Calculated properties

According to r2SCAN, an In atom (bonded to 6 O; 2.74 Å from the defect) at interstitial H (charge -1; as H on metal; nearest metals Zn at 1.8 Å, Ga at 1.8 Å, In at 2.1 Å, In at 2.7 Å and Zn at 3.1 Å) in InGaZnO4 in the amorphous phase (remark: such values missed their lab check, which had only other elements; a learned potential made the glass; usually not the lowest form at this charge; the sign means little, as η is near 1) has a C_Q(¹¹⁵In) of -67 MHz and an asymmetry parameter of the nuclear quadrupole interaction of 0.94.

At the LAK on r2SCAN geometries level, an In atom (bonded to 5 O; 3.94 Å from the defect) at interstitial H (charge -1; as a hydroxyl; nearest metals In at 2.5 Å, In at 2.5 Å, In at 2.6 Å, In at 2.8 Å and In at 2.8 Å) in amorphous In2O3 (remark: such values missed their lab check, which had only other elements; a learned potential made the glass; it may ionize in a larger cell; metals trap two of the electrons, and in HSE06 such forms are almost never as stable as charge +1; includes a lasting rearrangement of the glass) shows a C_Q(¹¹⁵In) of -134 MHz.